When MnGaAl2 (I4/mmm) is calculated with r²SCAN, the r.m.s. velocity on the Fermi surface is 5.49 10⁵ m/s, the plasma frequency ωp along a is 4.66 eV, the b-axis plasma frequency is 4.66 eV and the intraband plasma frequency for c-axis polarisation is 2.82 eV. When Ti3Re2NiCu3 (I4mm) is calculated with r²SCAN, the r.m.s. velocity on the Fermi surface is 2.58 10⁵ m/s. When LuCo (Pm-3m) is calculated with r²SCAN, the r.m.s. velocity on the Fermi surface is 5.46 10⁵ m/s, the plasma frequency ωp along a is 3.66 eV, the b-axis plasma frequency is 3.66 eV and the intraband plasma frequency for c-axis polarisation is 3.66 eV. We ran r²SCAN on HfNi4Pt (F-43m) and found that its r.m.s. velocity on the Fermi surface is 2.75 10⁵ m/s, its plasma frequency ωp along a is 3.11 eV, its b-axis plasma frequency is 3.11 eV and its intraband plasma frequency for c-axis polarisation is 3.11 eV. When TiRe2FeAl2 (C2/m) is calculated with r²SCAN, the r.m.s. velocity on the Fermi surface is 2.95 10⁵ m/s, the plasma frequency ωp along a is 2.47 eV, the b-axis plasma frequency is 3.44 eV and the intraband plasma frequency for c-axis polarisation is 2.84 eV. When MnFeCo2 (Fm-3m) is calculated with r²SCAN, the r.m.s. velocity on the Fermi surface is 3.26 10⁵ m/s, the plasma frequency ωp along a is 3.22 eV, the b-axis plasma frequency is 3.22 eV and the intraband plasma frequency for c-axis polarisation is 3.22 eV. When CsCl-type RuSi (Pm-3m) is calculated with r²SCAN, the r.m.s. velocity on the Fermi surface is 11.54 10⁵ m/s, the plasma frequency ωp along a is 5.69 eV, the b-axis plasma frequency is 5.69 eV and the intraband plasma frequency for c-axis polarisation is 5.69 eV. When ScCoSi (Pnma) is calculated with r²SCAN, the r.m.s. velocity on the Fermi surface is 1.69 10⁵ m/s.